{"formula": "slab of Si(111) whose top-layer atoms are each capped with one H", "case": "etch step (*Si)3SiBr + HCl(g) → (*Si)2SiBrCl + *SiH (HCl breaking the Si-Si back bond), computational cell spanning 1.15 nm² in the surface plane", "xc": "rev-vdW-DF2//r2SCAN+rVV10", "remark": "not checked against measurements", "adsorption energy before reaction (negative if bound) [eV]": -0.20, "reaction energy (from the separated reactants to the product, at the best site found) [eV]": 0.34}
{"formula": "amorphous SiO2 with 4.1×10¹⁴ F atoms/cm²", "case": "etch step (*O)SiF3 + F(g) → *O• + SiF4(g) (F• breaking the last Si-O back bond, from the Si side; once the site has reacted with 1 HF), bonded neighbors of one Si in the initial state: F (1.56 Å), F (1.56 Å), F (1.57 Å), O (1.60 Å), lateral cell area 1.45 nm²", "xc": "HSE06-D3(BJ)//r2SCAN+rVV10 with a CCSD(T) cluster correction", "remark": "not checked against measurements; one patch of a glass that a learned potential made; one site of one small amorphous model; the surface is metastable, as it has a lower form", "adsorption energy before reaction (negative if bound) [eV]": 0.17, "reaction energy (from the separated reactants to the separated products) [eV]": -0.49, "reaction energy (from the separated reactants to the adsorbed products, before desorption) [eV]": -0.74, "desorption energy of the gaseous product [eV]": 0.25}